{"compound": "Fe6GaSn", "space_group": "P-6m2", "system": "spins alternating (0001) planes", "method": "SCAN", "calculated band-gap energy [eV]": 0.00}